compound  symmetry  functional  result
TiNi9Si2  P4/mmm, No. 123  r2SCAN  unscreened Drude ħω_p 2.18 eV; lowest-energy plasmon 18.46 eV; Q_LSP (−ε′/ε″) at 633 nm 0.35; solar absorptivity of the opaque material 36 %; VLT (10 nm film) 16 %; hyperbolic spectral bandwidth Δ(ħω) 0.00 eV
Cr3Ru  P4/mmm, No. 123  r2SCAN  resistivity–mean free path product along the worst axis 16.4 ×10⁻¹⁶ Ω m²; current spin polarization 26 %
Cs2ScF5  P4/mmm  r2SCAN  cell volume per atom 23 Å3/atom
ZnZr(SO4)3  R3c, No. 161  r²SCAN shifted to the HSE06 gap  ordinary-ray index of refraction at a wavelength of 589 nm 1.64; refractive index along the c axis at 589 nm 1.63
La2GeNbN5  Cmc2_1, No. 36  HSE06  calculated VBM–CBM gap 1.4 eV
Ca6Ni2Bi  Immm, No. 71  r2SCAN  density of electronic states at ε_F 0.50 per eV per atom
Ba5SrS6  C2/m, No. 12  r²SCAN+rVV10  cell volume per atom 32 Å3/atom
Ni2IrZn  Cmmm  r2SCAN  density of electronic states at ε_F 0.77 per eV per atom
HfNiPdZn  F-43m, No. 216  r2SCAN  unscreened Drude ħω_p 5.42 eV; lowest-energy plasmon 6.10 eV; Q_LSP (−ε′/ε″) at 633 nm 0.03; solar absorptivity of the opaque material 39 %; VLT (10 nm film) 39 %; mean imaginary dielectric constant ε₂ due to interband transitions at wavelengths of 800 to 2500 nm 36
NaTl5Br6  C2/m, No. 12  r²SCAN+rVV10  enthalpy of formation -1.1 eV per atom
YCu2Ga5  Immm, No. 71  r2SCAN  nearest-neighbour bond length d(Cu–Ga) 2.38 angstrom; nearest-neighbour bond length d(Y–Cu) 3.10 angstrom
RbLaSi(CN2)4  I-4, No. 82  r2SCAN  Rb-site V_zz 1.05 ×10²¹ V/m²; Rb quadrupolar asymmetry parameter η_Q 0.00; magnitude of C_Q(Rb) 3.37 MHz; highest NQR transition frequency for Rb 1.69 MHz; La-site V_zz 4.84 ×10²¹ V/m²; La quadrupolar asymmetry parameter η_Q 0.00
YbGa2  P6/mmm, No. 191  r2SCAN  ε′(633 nm) 8.4; imaginary part of the relative permittivity at 633 nm 14
MnNi2Zn  Fm-3m, No. 225  r2SCAN  enthalpy of formation -0.3 eV per atom
SrThCu2Ge2  P-3m1, No. 164  r2SCAN  D(E_F) with spin-orbit interaction 0.24 per eV per atom
C32H26CoF6N2O6  P-1, No. 2  r²SCAN+rVV10  nearest-neighbour bond length d(H–C) 1.08 angstrom; nearest-neighbour bond length d(C–O) 1.26 angstrom; nearest-neighbour bond length d(C–F) 1.34 angstrom; nearest-neighbour bond length d(N–C) 1.34 angstrom; closest C–C contact distance 1.38 angstrom; nearest-neighbour bond length d(Co–O) 2.00 angstrom